{"compound": "amorphous phase of InGaZnO4 (270 K/ps quench)", "system": "In atom (neighbours O at 2.02, 2.09, 2.11, 2.17 and 2.22 Å; nearest metal Zn at 3.04 Å; 4.54 Å from the defect) at interstitial H (charge 0; as H on metal; nearest metals Zn at 1.7 Å, Zn at 1.9 Å, In at 2.7 Å, Ga at 2.9 Å and Ga at 3.1 Å)", "method": "LAK on r2SCAN geometries", "remark": "a learned potential made the glass; the structure isn't a minimum in HSE06; the isotropic part lacks core polarization; this form is never the stable one in HSE06", "isotropic ¹¹⁵In hyperfine coupling [MHz]": -34.7, "principal ¹¹⁵In hyperfine value (smallest in size) [MHz]": -32.8, "principal ¹¹⁵In hyperfine value (middle in size) [MHz]": -35.1, "principal ¹¹⁵In hyperfine value (largest in size) [MHz]": -36.2}